Calculated properties

Crystal, System, Theory, Remark, Result
free-standing (110) slab of monoclinic (P21/c) HfO2 with 8 cation layers, HCl coverage of 1 per 38 Å² on each side, one-shot HSE06 on r2SCAN+rVV10 orbitals and geometries, not checked against measurements, "surface energy γ (mean of both faces, relative to the crystal and free HCl at 0 K) 0.53 J/m^2; formation energy relative to monoclinic P21/c bulk and gas-phase HCl at 0 K 157.0 meV per cation; adsorption energy per HCl relative to the bare film (negative if favorable) -2.327 eV"
"freestanding (100)-oriented ZrO2 thin film 12 cation layers thick, cut from the ferroelectric orthorhombic Pca2_1 phase", "bare slab, polar direction along c", one-shot HSE06 on r2SCAN+rVV10 orbitals and geometries, not checked against measurements, surface energy γ (mean of both faces) 1.38 J/m^2; E − E(bulk monoclinic P21/c) 247.1 meV per cation; ΔE_bulk of the parent phase relative to the m-phase (P21/c) 62.4 meV per cation
"freestanding (011)-oriented Hf0.5Zr0.5O2 thin film 8 cation layers thick, cut from the ferroelectric orthorhombic Pca2_1 phase", "polar axis c, Hf and Zr in alternate planes, at -3% biaxial strain, with 1 × (OH⁻ added on the positive face and H⁺ added on the negative face) per 35 Å² cell", PBEsol on r2SCAN+rVV10 geometries, not checked against measurements, "surface energy γ (mean of both faces, relative to the equally strained crystal and free H2O at 0 K) 1.05 J/m^2; energy relative to the bulk monoclinic (P21/c) phase without strain and free H2O at 0 K 409.6 meV per cation; excess energy of the equally strained parent bulk over the zero-strain bulk monoclinic polymorph (P21/c) 121.2 meV per cation"